At the HSE06 level, Ti3OCl7 [Cm] shows a computed energy gap of 2.46 eV. At the r2SCAN level, hexagonal lanthanum iron gallium sulfide La3FeGaS7 [#173] shows an electron effective mass for density of states calculations of 7.7 m_e, an effective density of states for electrons at T = 300 K of 5.3e+20 per cm³, an E(next same-spin CB) − E(lowest CB) of 0.17 eV, a hole effective mass of 4.6 m_e, a density of states effective mass of holes of 5.6 m_e and an effective density of states in the valence band at 300 K of 3.3e+20 per cm³.